First-principles data

Compound & System & Functional & Remark & Surface stress along the cell's 5.23 Å edge (positive if tensile) [N/m] & Surface stress perpendicular to the cell's 5.23 Å edge (positive if tensile) [N/m] & Magnitude of the shear surface stress along the cell's 5.23 Å edge [N/m] \\
\hline
a free-standing (-101) film of 8 cation layers cut from monoclinic (P21/c) ZrO2 & with 2 H2O taken up on each face per 35 Å² cell & r²SCAN+rVV10 & not checked against measurements & 0.65 & 1.14 & 0.01 \\